Calculated properties

Formula & Space group & Case & Theory & Remark & Result \\
\hline
Sn-substituted rutile TiO$_2$ (4 Sn_Ti per 8-f.u. cell) & - & stress-free monoclinic Cm structure, one SQS configuration & DFT-PBEsol & not checked against measurements & lowest Γ-point optical phonon frequency (24-atom cell, no LO-TO splitting) 91 1/cm; highest optic-mode wavenumber at the Brillouin-zone centre (cell of 24 atoms, LO–TO splitting omitted) 764 1/cm \\
alpha-Al2O3 & R-3c & Se on O's site, net spin 1 μB at charge +3 and 0 μB at charge +2, in a metastable form at charge +3 & DFT-HSE06 & one charge is never the lowest (negative U) & ΔQ (+3/+2) 2.43 amu^½ Å; ΔR$_{max}$ between charge states +3 and +2 0.19 Å \\
β1-Mg$_3$In & - & geometry optimized at the r²SCAN level & LAK & - & G/A (ballistic) across (0001) 0.596 ×10¹⁵ S/m²; G/A (ballistic) across (10$\bar{1}$0) 0.591 ×10¹⁵ S/m²; G/A (ballistic) across (11$\bar{2}$0) 0.596 ×10¹⁵ S/m²; G/A (ballistic) across (10$\bar{1}$1) 0.595 ×10¹⁵ S/m² \\
non-crystalline In-Zn oxide of metal composition In:Zn = 1:3 & - & Zn atom (bonded to 4 O; 2.90 Å from the defect) at interstitial H (charge +1; as a hydroxyl; nearest metals Zn at 2.4 Å, Zn at 2.4 Å, Zn at 2.5 Å, Zn at 2.9 Å and Zn at 2.9 Å) & HSE06 on r²SCAN geometries & such values missed their lab check; a learned potential made the glass & ⁶⁷Zn NMR quadrupolar coupling parameter C_Q 33.1 MHz \\
COOH on the mixed nickel/silicon-terminated NiSi (111) surface & - & - & r²SCAN+rVV10//rev-vdW-DF2 & the same calculation in rev-vdW-DF2 missed its lab check & reaction energy to form it from the gases H$_2$O, CH$_4$ and H$_2$ 1.10 eV \\
one iridium atom on free-standing graphene with a six-atom hole (one ring) whose 6 rim atoms each carry one hydrogen atom & - & saddle-point geometry for through-sheet diffusion & r²SCAN+rVV10 & - & atom-to-midplane distance of the sheet 1.01 Å; Bader charge of Ir 0.16 e; site-projected moment of Ir (Hirshfeld scheme) 0.68 Bohr magnetons; N↑ − N↓ 1 Bohr magnetons; r$_{min}$(Ir–C) 2.04 Å; energy cost of deforming the sheet 2.83 eV \\
amorphous In-Ga-Zn oxide (In:Ga:Zn = 1:3:6) & - & Zn atom (neighbours O at 1.94, 2.00 and 2.03 Å; H at 1.67 Å; nearest metal Zn at 2.75 Å; 1.67 Å from the defect) at an O vacancy holding one H (charge +1; as H on metal; the missing O was bonded to 1 Ga and 3 Zn; nearest metals Zn at 1.8 Å, Zn at 1.9 Å, Zn at 2.3 Å, Ga at 2.8 Å and Zn at 3.3 Å) & DFT-r2SCAN & such values missed their lab check; a learned potential made the glass & ⁶⁷Zn NMR quadrupolar coupling parameter C_Q 18.2 MHz; quadrupolar asymmetry 0.64 \\
process MoCl$_3$(g) + e⁻ → MoCl$_2$(g) + Cl⁺(g) + 2e⁻ & - & - & r²SCAN-D4//ωB97X-D3(BJ) & not checked against measurements & 0 K thermochemical threshold energy 17.07 eV \\
dissociative attachment process e + CH$_2$ClBr → H⁻ + CHClBr in the gas phase & - & - & CCSD(T)//ωB97X-D3(BJ) & not checked against measurements & 0 K thermochemical threshold energy 3.38 eV \\
bare (111) face of copper & - & reaction Mo(NMe2)4 → Mo(NMe2)3* + NMe2* (Mo(NMe2)4 = tetrakis(dimethylamido)molybdenum), 0.88 nm² of surface per supercell & RPBE//r²SCAN+rVV10 & not checked against measurements & reaction energy to the adsorbed products relative to the separated reactants (annealed surface) 1.75 eV \\
P42/nmc-phase ZrO$_2$ with 6.25% La and 3.12% Si cation substitution, compensated by vacancies on 1.56% of the O sites & - & relaxed lattice parameters and positions (zero stress), one Zr$_{29}$La$_2$SiO$_{63}$ SQS, no configurational averaging & r²SCAN+rVV10 & - & density 6.035 g/cm³; effective phonon frequency of the polar modes 242 1/cm \\
H-doped In$_2$O$_3$ (Ia-3, 4.17% of O sites substituted, 1.9×10²¹ cm⁻³) & - & neutral dopants arranged periodically, cell fixed to the undoped r2SCAN cell & DFT-r2SCAN & not checked against measurements & spin-orbit correction to the Fermi energy measured from the conduction band minimum of the undoped host with rigid bands at the same electron density -0.002 eV \\
4H-SiC & - & defect pair of a missing C atom and O substituting for C ($\mathrm{v_{C}}$–$\mathrm{O_{C}}$), 4H polytype, charge 0, on the C site with 4 Si at 1.89 Å and the C site with 4 Si at 1.88 to 1.90 Å, atom: O with 3 Si at 1.84 to 1.85 Å, part of the defect & r²SCAN ΔSCF & such values missed their lab check & O 1s core-level binding energy shift relative to substitutional O on the C site in charge state +2 -1.13 eV; O 1s BE shift due to initial-state effects, relative to the O-on-C defect at q = +2 -1.59 eV; core-hole screening contribution to the O 1s binding-energy shift with respect to substitutional O_C with charge +2 0.46 eV \\
reaction Ru(cymene)(chd)* + O* → Ru(cyclo[CH2CHCHCHCHCH])(cymene)* + OH* on Ru(10-15) & - & chd: 1,3-cyclohexadiene, cymene: p-cymene & r²SCAN+rVV10//rev-vdW-DF2 & the same calculation in rev-vdW-DF2 missed its lab check; the barrier may be far too high, as the path may not begin at the reactant's lowest pose & activation barrier from reactants adsorbed at infinite separation 1.36 eV \\
substrate-free HfO$_2$ film with a thickness of 6 cation layers, cut parallel to the (100) plane of the polar Pca21 crystal & - & polar axis [001], F-substituted surfaces, 1 O per 25 Å² on each face exchanged for 2 F apiece & r²SCAN+rVV10 & not checked against measurements & surface stress σ$_s$ parallel to the 5.01 Å side of the cell (+ tensile, − compressive) 0.11 N/m; surface stress perpendicular to the 5.01 Å cell edge (tensile positive) -0.60 N/m; shear surface stress abs(f$_{12}$) (axis 1 along the 5.01 Å lattice vector) 1.92 N/m \\
reaction Ni(iPr-amd)2* → Ni(CH3CH(CH2)NC(CH3)NCH(CH3)CH3)(iPr-amd)* + H* on Al/Ni-terminated NiAl(110) precovered with 0.6 iPr-amd per nm² & - & 1.64 nm² cell, iPr-amd: N,N'-diisopropylacetamidinate & rev-vdW-DF2 & this method missed its lab check on clean surfaces' barriers & transition-state energy relative to the gas-phase reactant -0.66 eV \\
F_O defect in a-In-Ga-O (In/Ga = 3/1) & - & charge -1, as a fluoride ion, with two electrons trapped near it, with F bonded to In at 2.11 Å, Ga at 2.19 Å, In at 2.39 Å & DFT-r2SCAN & a learned potential made the glass; in a larger cell the conduction band may take its electrons & harmonic frequency of the defect's highest localized mode with the host clamped 400 1/cm; atoms-in-molecules (AIM) charge on that fluorine atom -0.81 e \\
Hf$_{0.5}$Zr$_{0.5}$O$_2$:(Ge,Ti) in the polar Pca2₁ phase, on 6.25% and 6.25% of cation sites respectively & - & fully relaxed, one Hf$_{14}$Zr$_{14}$Ge$_2$Ti$_2$O$_{64}$ special quasirandom structure (SQS), single-domain, x_1 along the long axis and x_3 along P, with P referenced to fluorite & DFT-HSE06 & not checked against measurements; the polar phase is strongly distorted; uncertain, as one strain is very soft & d31 piezoelectric coefficient -32.7 pm/V; d32 piezoelectric coefficient 8.1 pm/V; d15 piezoelectric coefficient -28.6 pm/V; d24 piezoelectric coefficient 9.4 pm/V \\
dissociation of protonated C$_2$H$_7$NO in water (C$_2$H$_8$NO⁺ ⇌ C$_2$H$_7$NO + H⁺) & - & ligand, in any protonation state: ethanolamine & ωB97M-V/SMD//B3LYP-D4 with 12 explicit outer waters & the method's mean absolute error on like measurements is 1.1 log units & acid dissociation constant (pKa) at 25 °C 9.2; standard reaction Gibbs energy at 25 °C 52.5 kJ/mol \\
shandite-type Rh$_3$Pb$_2$Se$_2$ & - & geometry optimized at the r²SCAN level & r²SCAN with spin–orbit coupling & - & ρ₀λ product along a (constant mean free path approximation) 23.7 ×10⁻¹⁶ Ω m²; ρ₀λ product along c (constant mean free path approximation) 33.4 ×10⁻¹⁶ Ω m²; resistivity × mean free path (constant MFP, based on direction-averaged conductivity) 26.2 ×10⁻¹⁶ Ω m² \\
anatase cell of 16 TiO$_2$ units in which neodymium replaces 2 of the titanium atoms and 1 oxygen atom is missing & - & most stable of the configurations tested, unstressed, P1 space group, axes in the ideal anatase setting with a ≤ b & DFT-PBEsol & the same calculation in PBEsol on the r2SCAN+rVV10 structure missed its lab check & optical relative permittivity parallel to a 5.80; ε$_∞$ (E ∥ b) 6.06; cc component of the high-frequency dielectric tensor ε$_∞$ 5.50 \\
gas-phase reaction SiMe3(OMe) → SiHMe3 + HCHO & - & - & PBE0-D3(BJ) & - & magnitude of the imaginary vibrational frequency at the first-order saddle point 465 1/cm; interatomic distance between carbon and hydrogen in the transition state, for the bond that breaks 1.370 Å; interatomic distance between silicon and oxygen in the transition state, for the bond that breaks 2.247 Å; d$_{TS}$(Si-H), forming bond 1.626 Å \\
the reaction SiH3N(CH3)2* → N(CH3)2* + SiH3* on Ru/Si-terminated CsCl-type RuSi(110) & - & - & RPBE//rev-vdW-DF2 & not checked against measurements & reaction energy at infinite separation of the adsorbed species 0.62 eV \\
polar orthorhombic (Pca21) HfO2 with Ba on 3.12% of the cation sites and compensating vacancies on 1.56% of the O sites & - & (111) film at +1% biaxial strain, one quasi-random Hf31BaO63 cell, single domain, axis 1 the long one and 3 along the polarization as counted from fluorite & DFT-PBEsol & not checked against measurements & effective piezoelectric coefficient d$_{33}$,f of a clamped film along the film normal -1.89 pm/V \\
the gas-phase dissociative ionization e⁻ + RhH(CO)3 → Rh(CO)3⁺ + H + 2 e⁻ & - & - & CCSD(T)//ωB97X-D3(BJ) & not checked against measurements & 0 K thermochemical threshold energy 10.48 eV \\
bare Co(0001) & - & surface Co atom (bonded to 9 Co, and to In of the adsorbate; level with the adsorbate-free surface's top heavy atom; one of 3 alike) beside reacted InMe3 (split into CH3In (on Co) and 2 × CH3 (on Co)), coverage 1.19 per nm² & r²SCAN ΔSCF on r²SCAN+rVV10 geometries & its lab check passed, but had no case like this; its calibration, in a metal, may not carry over; other products may be lower; about the mean of a spin-split line & Co 2p3/2 BE (vs. E$_F$, one-point calibration to experiment) 778.33 eV \\
BaF2 & Fm-3m & cleavage on the (110) plane, fluorite-type structure, cut between atomic planes 2.19 Å apart, with Ba and F outermost on both sides & DFT-r2SCAN & - & bonds cut per unit area of the cleavage plane 29.5 per nm²; longitudinal stiffness coefficient C$_{nnnn}$ along the plane normal n 96 GPa \\
Mo(NH)(CO)$_4$ bound to the (001) face of β-Mo$_2$N terminated by both molybdenum and nitrogen & - & - & optB88-vdW//rev-vdW-DF2 & the same calculation in rev-vdW-DF2 missed its lab check; some starts fell apart, so it may be short-lived & formation energy relative to Mo(s), CH$_4$(g), H$_2$O(g), NH$_3$(g) and H$_2$(g) 3.72 eV \\
the reaction Rh(cod)Cp(g) + 26 HCOOH(g) → Rh(s) + 39 CO(g) + 43/2 H2(g) + 13 H2O(g) & - & cod: 1,5-cyclooctadiene & rev-vdW-DF2 & this method missed its lab check, putting depositions too far uphill & reaction energy from total electronic energies 42.23 eV; reaction Gibbs energy at 200 °C with all gaseous species at partial pressures of 1 bar 3.93 eV; reaction Gibbs energy at 300 °C with all gaseous species at partial pressures of 1 bar -2.68 eV; reaction Gibbs energy at 400 °C with all gaseous species at partial pressures of 1 bar -9.31 eV \\
the reaction TaCl* → Ta* + Cl* on N-terminated ε-TaN(10-11) & - & - & rev-vdW-DF2 & this method missed its lab check & activation energy (E$_a$) relative to the adsorbed reactant state 0.74 eV \\
fcc-Cu(111)/rs-TaN(111)/fcc-Cu(111) with an N-terminated, 7-atomic-layer TaN film & - & stack listed bottom to top, 13:9:13 surface unit cells, maximum strain 1.5%, twist between close-packed rows of successive crystals 14° then 14°, leads aligned & DFT-r2SCAN & an idealized interface; a layer is distorted or partly rebuilt & interlayer distance from the TaN to the overlying Cu 1.97 Å; closest N-Cu approach between the TaN and the upper Cu 1.98 Å; closest Ta-Cu approach between the TaN and the upper Cu 2.67 Å \\
Al3Sc & Pm-3m & N migration by the interstitial mechanism, under 1 bar each of NH3 and H2, as if the solution stayed dilute and no compound formed & RPBE + harmonic transition-state theory on rescaled r²SCAN geometries and vibrations & not checked against measurements & log₁₀[Φ/(atoms m⁻¹ s⁻¹)] at 100 °C 5.9 \\